Simulation summary

## monoclinic VCo4Ni (#12)
DFT-PBEsol results
remark: doubtful
DOS within ~0.4 eV of EF: 1.206 states/eV per atom
electron spin polarization in an energy window around EF: -38.52 %
maximum site-projected spin moment: 1.276 Bohr magnetons
VNi5–VCo5 mixing energy (C2/m endmembers as reference): 12.20 meV atom⁻¹

## tetragonal Co2PtPdSi2 (#115)
DFT-r2SCAN results
DOS within ~0.4 eV of EF: 0.560 states/eV per atom

## tetragonal Ca2Ir4Ga3Sn (#115), neutral tin-on-iridium antisite (Sn_Ir) (site 2 of 3), 30 atoms/cell
TASK results
DOS within ~0.4 eV of EF: 0.374 states/eV per atom

## cubic Rh2CuSi (#225), zinc on the copper site (Zn_Cu), site fraction 1/8
optB86b-vdW results
DOS within ~0.4 eV of EF: 0.380 states/eV per atom